Calculated properties

As2In3P (P63mc) was studied in PET-OMat-S+D3(BJ) (machine-learned potential), where its G_VRH equals 26.19 GPa, its Hill-averaged Young's modulus equals 67.88 GPa, its C11 equals 91.89 GPa, its C12 equals 41.88 GPa, its C13 equals 30.08 GPa and its C33 equals 111.3 GPa.
Al2InN7Sc4 (R3m) was studied in PET-OMat-S (machine-learned potential), where its G_VRH equals 120.4 GPa, its Hill-averaged Young's modulus equals 300.3 GPa, its C11 equals 384.2 GPa, its C12 equals 124.1 GPa, its C13 equals 86.39 GPa and its C33 equals 419.7 GPa.